Calculated properties

At the scalar-relativistic ωB97M-V level, an isolated pair of neutral Sc and Rh atoms (lowest electronic state found, classical scattering by the repulsive part of the potential, by centre-of-mass energy) (remark: not checked against measurements) shows a transport cross section at 100 eV of 3.66 Å², a transport cross section at 300 eV of 2.37 Å², a transport cross section at 1000 eV of 1.34 Å² and a transport cross section at 3000 eV of 0.679 Å².

According to HSE06 on r²SCAN+rVV10 geometries, polar orthorhombic (Pca21) ZrO2 with Al on 3.12% of the cation sites, Gd on 3.12% of the cation sites and compensating vacancies on 1.56% of the O sites (stress-free, one quasi-random Zr30AlGdO63 cell, uniform polarization reversal with the polar and spacer layers swapping roles) (remark: 4f levels left out) has a computed band gap (at the transition state) of 5.27 eV.

According to RPBE, substitutional cadmium in Au (gold) (remark: the same calculation in PBEsol missed its lab check) has a relaxation volume of 2.4 Å^3, a strain derivative of the formation energy under tensile biaxial strain in the (111) plane of -10 meV/% and a strain derivative of the defect formation energy under uniaxial tension along [100] of -1 meV/%.

At the r2SCAN meta-GGA level, polar orthorhombic (Pca21) ZrO2 with Gd on 6.25% of the cation sites and compensating vacancies on 1.56% of the O sites ((001) film at +1% biaxial strain, one quasi-random Zr30Gd2O63 cell, uniform polarization reversal with the polar and spacer layers swapping roles) (remark: not checked against measurements) shows a transition-state energy for polarization switching, relative to the initial polar state of 21.2 meV per formula unit, an energy offset of the reversed-polarization state from the starting state, without dopant migration of 0.9 meV per formula unit and a spontaneous polarisation along c, taken as half the switched charge of 42.1 μC/cm².